Interstitial H in wurtzite AlN in P63mc (charge -1, no free-carrier scattering, 1e20 defects/cm³, averaged over directions) was studied in r2SCAN + T-matrix and Boltzmann transport (remark: this method missed its lab check on dopants that give free carriers; the defect's scattering is probably a little low), where its drop in κ_lat at room temperature equals 23 % and its thermal resistivity increment ΔW (300 K) equals 0.85 m K/kW.
Within PBEsol (partly with r2SCAN force constants) + T-matrix and Boltzmann transport, substitutional Cu in Ge (charge state -3, free-carrier scattering neglected, defect concentration 1 × 10²⁰ cm⁻³) (remark: the same calculation in r2SCAN missed its lab check on dopants that give free carriers; from a small supercell, whose images affect the defect strongly; the host's gap nearly or wholly closes in this functional; sensitive to a small gap between the defect's levels) is found to have a drop in κ_lat at room temperature of 36 % and a thermal resistivity increment ΔW (300 K) of 12 m K/kW.
Sc incorporated on the In sublattice in c-In2O3 (In site with C2 symmetry, neutral charge state, defect concentration 1 × 10²⁰ cm⁻³) was studied in r2SCAN + T-matrix and Boltzmann transport (remark: this method missed its lab check), where its drop in κ_lat at room temperature equals 3.2 % and its thermal resistivity increment ΔW (300 K) equals 2.5 m K/kW.
Within PBEsol (partly with r2SCAN force constants) + T-matrix and Boltzmann transport, Cr incorporated on the B sublattice in zincblende BN (defect density 1e20 cm-3, +1 charge state, 2 unpaired spins, electron-phonon scattering not included) (remark: the same calculation in r2SCAN missed its lab check on dopants that give free carriers; the defect's scattering is probably a little low; leaves out scattering by the defect's spin or reorientation; from a small supercell, whose images affect the defect strongly) is found to have a drop in κ_lat at room temperature of 58 % and a thermal resistivity increment ΔW (300 K) of 1.6 m K/kW.
Within PBEsol (partly with r2SCAN force constants) + T-matrix and Boltzmann transport, N in an interstitial position in diamond (C) (neutral charge state, 1 unpaired electron, defect concentration 1 × 10²⁰ cm⁻³) (remark: the same calculation in r2SCAN missed its lab check; leaves out scattering by the defect's spin or reorientation; from a small supercell, whose images affect the defect strongly) is found to have a drop in κ_lat at room temperature of 64 % and a thermal resistivity increment ΔW (300 K) of 0.76 m K/kW.
Within PBEsol (partly with r2SCAN force constants) + T-matrix and Boltzmann transport, B in an interstitial position in 4H-SiC (4H phase, 1 × 10^20 cm^-3 of defects with charge +3, ignoring scattering by free carriers, mean over crystal directions) (remark: the same calculation in r2SCAN missed its lab check on dopants that give free carriers; the defect's scattering is probably a little low; from a small supercell, whose images affect the defect strongly) is found to have a drop in κ_lat at room temperature of 28 % and a thermal resistivity increment ΔW (300 K) of 0.90 m K/kW.
A vacant Al lattice site in AlSb (charge state -3, free-carrier scattering neglected, defect concentration 1 × 10²⁰ cm⁻³) was studied in r2SCAN + T-matrix and Boltzmann transport (remark: this method missed its lab check on dopants that give free carriers; the defect's scattering is probably a little low; the change in the bonds probably reaches beyond the atoms calculated; a lower structure may have been missed; this charge state may not be the stable one), where its drop in κ_lat at room temperature equals 71 % and its thermal resistivity increment ΔW (300 K) equals 38 m K/kW.
P in an interstitial position in cubic BAs (charge state -1, free-carrier scattering neglected, defect concentration 1 × 10²⁰ cm⁻³) was studied in HSE06 (partly with r2SCAN force constants) + T-matrix and Boltzmann transport (remark: the same calculation in r2SCAN missed its lab check on dopants that give free carriers; from a small supercell, whose images affect the defect strongly), where its drop in κ_lat at room temperature equals 92 % and its thermal resistivity increment ΔW (300 K) equals 6.7 m K/kW.
Within PBEsol (partly with r2SCAN force constants) + T-matrix and Boltzmann transport, W incorporated on the Zn sublattice in ZnInGaO4 in R3m (ordered cell, q = +4, no phonon-electron scattering, n_def = 1e20 cm⁻³, isotropic average) (remark: the same calculation in r2SCAN missed its lab check on dopants that give free carriers; the defect's scattering is probably a little low; the real, disordered material conducts heat much less well; probably a little high, from the phonon mesh) is found to have a drop in κ_lat at room temperature of 39 % and a thermal resistivity increment ΔW (300 K) of 27 m K/kW.
Within r2SCAN + T-matrix and Boltzmann transport, Ga incorporated on the Al sublattice in AlAs (defect conc. 1E20/cm³, charge 0) (remark: this method missed its lab check) is found to have a drop in κ_lat at room temperature of 42 % and a thermal resistivity increment ΔW (300 K) of 7.1 m K/kW.
Mo incorporated on the Ga sublattice in GaP (defect density 1e20 cm-3, +1 charge state, 2 unpaired spins, electron-phonon scattering not included) was studied in r2SCAN + T-matrix and Boltzmann transport (remark: this method missed its lab check on dopants that give free carriers; the defect's scattering is probably a little low; leaves out scattering by the defect's spin or reorientation), where its drop in κ_lat at room temperature equals 38 % and its thermal resistivity increment ΔW (300 K) equals 5.8 m K/kW.
Sn incorporated on the Al sublattice in cubic AlP (charge state +1, free-carrier scattering neglected, defect concentration 1 × 10²⁰ cm⁻³) was studied in PBEsol (partly with r2SCAN force constants) + T-matrix and Boltzmann transport (remark: the same calculation in r2SCAN missed its lab check on dopants that give free carriers; the defect's scattering is probably a little low), where its drop in κ_lat at room temperature equals 53 % and its thermal resistivity increment ΔW (300 K) equals 13 m K/kW.